Simulation summary

r2SCAN meta-GGA gives ZnCuNi in P4mm a formation energy from the elements of -0.13 eV per atom.

r2SCAN meta-GGA predicts that AlGaN2 in P3m1 has a formation energy from the elements of -1.13 eV per atom.

r2SCAN meta-GGA gives Cs2Pb2O3 in I213 a mean refractive index change per unit pressure of 37.78 10⁻³ per GPa, a max. stress optical coefficient (SOC) of 38.04 per TPa, a highest AO figure of merit for longitudinal acoustic waves of 66.21 10⁻¹⁵ s³/kg and a largest Brillouin scattering figure of merit n⁷p²/ρv of 448.5 10⁻⁹ m² s/kg.

DFT (PBEsol) gives Pb2CoAc in Cmcm a mean atomic volume of 25.7 Å^3/atom.

r2SCAN meta-GGA predicts that NiAs-type nickel polonide has a formation energy from the elements of 0.04 eV per atom.

r2SCAN meta-GGA gives CuLi4As2 in R3m a theoretical energy gap of 0.00 eV.

r2SCAN+rVV10 predicts that K2BF5 in P21/c (remark: without LO-TO splitting) has a highest optical phonon frequency at Γ of 1122 cm^-1.

r2SCAN meta-GGA gives PaTlO4 in R-3m a magnetization M of 0.00 μB per atom.